| crystal | space group | system | method | remark | result |
|---|---|---|---|---|---|
| TiTaMoAl | P4mm, No. 99 | - | GGA-PBEsol | - | elastic stiffness coefficient c13 121.2 GPa; elastic stiffness coefficient c33 236.0 GPa; elastic stiffness coefficient c44 85.49 GPa; Voigt-Reuss-Hill Poisson ratio ν_VRH 0.298; polycrystalline P-wave velocity 5.492 km s⁻¹; transverse sound velocity vt of the polycrystalline aggregate 2.947 km s⁻¹ |
| Mg4Ag6InHg | P2/m, No. 10 | - | GAM | - | E_form -0.1 eV per atom |
| Ti6RhCu(100) surface | I4/mmm, No. 139 | 6.4 Å film | HSE | - | E_vac − EF 4.0 eV |
| Hf2Si(10-10) surface | P-62m, No. 189 | 12.5 Å film | r²SCAN | - | density of states within about 0.2 eV of the Fermi energy 0.657 states/eV per atom |
| scheelite-type LiScF4(001) surface | - | 7.5 Å film | r²SCAN | - | calculated smallest direct gap 6.742 eV |
| RuTlF6 | R-3m | (11-20) surface, 3.8 Å film | optPBE-vdW | - | CBM depth below vacuum 6.7 eV |
| BaLaMn2S5 | P4/mmm, No. 123 | I_S center (site 2 of 2), 1 in 20 | HSE | not the ground state; doubtful: it includes the strain energy of another functional's geometry | substitutional energy 0.1 eV |
| Hf2TiSi2 | P4/mbm, No. 127 | V_Ti^{0} center, 30-atom cell, from the pure elements | r²SCAN | - | defect formation energy 3.2 eV |
| MnPd6In | P4/mmm | neutral Mn vacancy, 32-atom cell | MGGAC | - | density of states within about 0.4 eV of the Fermi energy 0.770 states/eV per atom; DOS spin polarization near EF -14.12 %; total spin magnetic moment of the cell 16.23 μ_B; maximum site-projected spin moment 4.193 μ_B |
| Ni2CuAl4 | R-3m, No. 166 | - | r2SCAN-L | - | density of states within about 0.2 eV of the Fermi energy 0.350 states/eV per atom |
| Ca4H2F2Br3Cl | Fmm2, No. 42 | - | rVV10 | - | directionally averaged hole effective mass (harmonic mean) 1.464 m_0; modulus of rigidity (Hill average) 20.32 GPa; E_Hill 50.36 GPa; maximum zone-centre vibrational frequency of the computational cell 1004 cm^-1; energy of mixing ΔE_mix (reference states: Ca2HFBr2 and Ca2HFCl2, both in space group P-4m2) 5.695 meV atom⁻¹; Voigt-Reuss-Hill Poisson ratio ν_VRH 0.239 |
| K2YBiS4 | P2/m, No. 10 | Y_i^{0} center, 32-atom cell, from the pure elements | GGA-PBEsol | - | defect formation energy -0.3 eV |
| Ca2MgO3 | Immm | (001) surface, 19.5 Å film | HSEsol | - | calculated smallest direct gap 3.239 eV |
| Cs2NaTiBr6 | Fm-3m, No. 225 | - | r²SCAN | - | unit-cell parameter a 10.99 Å; calculated density 4.084 g/cm3; average nearest-neighbor distance 2.881 Å; shortest interatomic distance 2.590 Å |
| IrTe5 | C2/m | (010) surface, 10.2 Å film | r²SCAN | - | average nearest-neighbor distance 2.669 Å; slab thickness between the outermost nuclei 8.394 Å; shortest interatomic distance 2.506 Å |
| La2BiO5 | C2 | neutral O interstitial, 32-atom cell, from the pure elements | HSE | doubtful: a reported test of magnetic order or of stability may not show what is said of it | defect formation energy -0.8 eV |
| HgTe | F-43m | Sb substituting for Hg, 6.25% Sb | r2SCAN-L | doubtful: the k-mesh, or the interpolation on it, may be too coarse | optical reflectivity at a wavelength of 589 nm 36.09 %; 589 nm refractive index 3.245; optical extinction coefficient at a wavelength of 589 nm 1.513 |
| LaCN2Cl | P21/m | - | HSE | - | calculated Eg 4.7 eV |
| TiMoSi4 | C2/m | (100) surface, 13.5 Å film | rev-vdW-DF2 | doubtful: it includes the strain energy of another functional's geometry | surface energy γ 1.4 J m-2 |
| CaYCu2Ge2 | P-3m1 | - | HSE | doubtful: it includes the strain energy of another functional's geometry | E_form -0.6 eV per atom |
| Ag3Mn3VSe8 | R-3m, No. 166 | Vac_Se^{0} center (6-fold site), 30-atom cell | HSE | - | total spin magnetic moment of the cell 28 μ_B; maximum site-projected spin moment 4.360 μ_B |
| C15 NbCr2 | - | Mg_Nb center, 1 in 8 | r²SCAN | - | substitutional energy 0.9 eV |
| paratellurite (TeO2) | - | Hf_Te center, 1 in 8 | GGA-PBEsol | - | substitutional energy -6.8 eV |
| ordered PbSi1.5Ge2.5 | Imm2, No. 44 | - | PET-OMAD-S (machine-learned potential) | - | transverse sound velocity vt of the polycrystalline aggregate 2.268 km s⁻¹; Debye temperature ΘD from the average sound velocity 258.1 K |
| YHOS(010) surface | P2_1/m, No. 11 | 5.8 Å film | SCAN+rVV10 | - | ionization energy 5.0 eV |
| Hf2ZrNi4Si4 | C2/m, No. 12 | V_Ni^{0} center, 33-atom cell, from the pure elements | GGA-PBEsol | - | defect formation energy 2.2 eV |
| Ni3Bi2Se2 | I2_13, No. 199 | Ni_Se^{0} center, 28-atom cell, from the pure elements | LDA | doubtful: it includes the strain energy of another functional's geometry | defect formation energy 2.8 eV |
| Cs2GeBr6 | Fm-3m, No. 225 | - | GGA-PBEsol | - | K0 11 GPa |
| MoCo2 | - | slab cut parallel to the (001) plane, about 8 Å thick ({0001} on the underlying hexagonal axes), with Al for the outermost Co | HISS | - | density of states within about 0.2 eV of the Fermi energy 0.378 states/eV per atom; DOS spin polarization near EF -16.29 %; maximum site-projected spin moment 1.905 μ_B |
| Ag2CuSnSe4 | I-42m, No. 121 | Ag_Sn^{0} center, 32-atom cell | HSE | - | density of states within about 0.4 eV of the Fermi energy 0.475 states/eV per atom |
| CuAuO2(10-10) surface | P6_3/mmc, No. 194 | 12.9 Å film | r2SCAN+D4 | doubtful: it includes the strain energy of another functional's geometry | surface energy γ 0.9 J m-2 |
| MgCu9Sn2 | R-3m, No. 166 | - | GGA-PBEsol | - | density of states within about 0.4 eV of the Fermi energy 0.346 states/eV per atom |